{"formula": "monoclinic ZnHg3P8", "sg": "No. 12", "case": "(100) biaxial strain, ε∥ = +1.5%, ε⊥ = 0", "xc": "r2SCAN+D3(BJ)", "average nearest-neighbor distance ⟨dNN⟩ [Å]": 2.296, "shortest bond length from Hg to its first coordination sphere [Å]": 2.482, "longest Hg bond length in the first coordination shell [Å]": 2.496}
{"formula": "rhombohedral Te7O6F30", "sg": "No. 148", "xc": "DFT-LDA", "theoretical band gap [eV]": 2.76}
{"formula": "tetragonal VAu", "sg": "No. 123", "case": "uniaxial strain ε = -3% along [001]", "xc": "SevenNet-l3i5 (machine-learned potential)", "strain energy Es [meV/atom]": 2.495, "uniaxial stress (+ tensile, − compressive) [GPa]": -1.503}
{"formula": "C6N6O3", "sg": "P21/c", "case": "at 2 GPa", "xc": "HSEsol", "theoretical band gap [eV]": 4.86}
{"formula": "hexagonal CsScS2", "sg": "No. 194", "case": "at 0.5 gigapascals", "xc": "r2SCAN+SOC", "orientationally averaged effective hole mass (harmonic average) [m₀]": 0.677}
{"formula": "tetragonal CuAl3As2Te2", "sg": "No. 115", "xc": "SCAN+rVV10", "average volume per atom [Å^3/atom]": 24.7}
{"formula": "orthorhombic CdZn3SeTe3", "sg": "No. 38", "xc": "r²SCAN", "formation energy from the elements [eV per atom]": -0.57}
{"formula": "tetragonal Sc5Fe4Ga", "sg": "No. 123", "xc": "vdW-DF2", "average volume per atom [Å^3/atom]": 16.9}
{"formula": "monoclinic SnV2S6", "sg": "No. 12", "case": "opposite spins on successive (010) layers", "xc": "HSE06+D3(BJ)", "theoretical band gap [eV]": 0.00}
{"formula": "tetragonal CaMnSb2", "sg": "No. 129", "case": "(001) biaxial strain, ε∥ = +3%, ε⊥ = 0", "xc": "Hartree-Fock", "maximum site-projected spin moment [μ_B]": 4.729}
{"formula": "monoclinic KCN (potassium cyanide)", "sg": "No. 9", "case": "at 2 gigapascals", "xc": "GGA-PBEsol", "threshold energy for strong absorption (10 per micrometer) [eV]": 6.054, "R at 589 nm [%]": 5.674, "index of refraction at 589 nm": 1.625, "extinction coefficient at 589 nm": 0.000, "index of refraction at 193 nm": 2.069, "extinction coefficient at 193 nm": 0.243, "measured": "KCN (cubic, Fm-3m) at ambient pressure: refractive index = 1.41 (at 589 nm)"}
{"formula": "cubic Ba6SnO8", "sg": "No. 225", "xc": "N12", "effective mass of electrons [m₀]": 0.44}